MnSeF (P3m1), 2D sheet, number of layers: 4
functional: DFT-r2SCAN
magnetic moment: 1.33 μB per atom